Computed values

| Formula | Symmetry | Case | Method | Remark | Result |
|---|---|---|---|---|---|
| Ba₂Te₃ | I4₁md | (110) surface, t_film = 9.4 Å | rSCAN | doubtful: it includes the strain energy of another functional's geometry | γ_surf 0.37 J/m2 |
| Ba₂LaCu₃O₆ | P4/mmm | Sr_Ba, 1/4 substitution | LAK | doubtful: it includes the strain energy of another functional's geometry | ΔE_sub -0.02 eV |